When Al2Ga2ScN5 in R3m, #160 (+0.5% biaxial strain in the (0001) plane) is calculated with PBEsol (remark: without LO-TO splitting), the highest zone-center phonon is 778 cm-1.
When Ca2BiSb2 in Immm (+2.4% biaxial strain in the (100) plane, other dimensions held) is calculated with r2SCAN, the mean distance to the nearest neighbour is 3.266 Å, the shortest distance from Sb to its first shell of neighbours is 3.172 Å and the longest distance from Sb to its first shell of neighbours is 3.515 Å.